β-tin elemental silicon by MACE-MPA-0 (machine-learned potential) -> energy relative to the lonsdaleite structure 286.4 meV/atom